| crystal | symmetry | case | functional | (PF/τ)_max (300 K, abs(S) ≥ 100 μV/K) [×10¹⁰ W/(m K² s)] |
|---|---|---|---|---|
| chalcopyrite CuGaSe$_2$ | I$\bar{4}$2d | p-type transport | HSE06+SOC | 7.8 |